First-principles data

optB88-vdW//r²SCAN+rVV10 predicts that a full inhibitor layer of pentanenitrile (bound by BuCN → C5H8N* + ½ H2) on bare copper(111) (1.48 nm² cell, 6.1 molecules per nm²) (remark: r2SCAN+rVV10 missed its lab check on layers' densities and losses; the full layer is unfavourable at 200 °C and 100 Pa; this layer may not form) has an average reaction energy per molecule of 0.09 eV and a ΔE_rxn for re-adsorbing the most weakly bound molecule of -0.14 eV.
r²SCAN+rVV10 gives a full inhibitor layer of butanethiol (bound by BuSH → C4H9S* + ½ H2) on bare Ru(0001) (1.57 nm² cell, 5.7 molecules per nm²) (remark: this method missed its lab check on layers' densities and losses) an average reaction energy per molecule of -2.42 eV and a ΔE_rxn for re-adsorbing the most weakly bound molecule of -2.11 eV.
r²SCAN+rVV10 predicts that a full inhibitor layer of octylphosphonic acid (bound by OctPO3H2 + OH* → PC8H18O3* + H2O) on a-SiO2 (4.1 OH/nm²) (1.45 nm² cell, 4.1 molecules per nm²) (remark: this method missed its lab check on layers' densities and losses; one patch of a glass that a learned potential made; the slab has a lower form) has an average reaction energy per molecule of -0.84 eV and a ΔE_rxn for re-adsorbing the most weakly bound molecule of -0.85 eV.
RPBE//r²SCAN+rVV10 gives a full inhibitor layer of (dimethylamino)dimethyl(octyl)silane (bound by SiMe2(nOct)(NMe2) → SiC11H26N* + CH3*) on bare tungsten(110) (1.48 nm² cell, 1.3 molecules per nm²) (remark: r2SCAN+rVV10 missed its lab check on layers' densities and losses; this form may be reached only by further steps) an average reaction energy per molecule of 0.38 eV and a ΔE_rxn for re-adsorbing the most weakly bound molecule of 0.75 eV.
HSE06-D3(BJ)//r²SCAN+rVV10 predicts that a full inhibitor layer of 1-octanethiol (bound by OctSH + OH* → C8H17S* + H2O) on a-Al2O3 (7.2 OH/nm²) (1.11 nm² cell, 4.5 molecules per nm²) (remark: r2SCAN+rVV10 missed its lab check on layers' densities and losses; one patch of a glass that a learned potential made; the full layer is unfavourable at 200 °C and 100 Pa; the slab has a lower form) has an average reaction energy per molecule of -0.26 eV and a ΔE_rxn for re-adsorbing the most weakly bound molecule of 0.14 eV.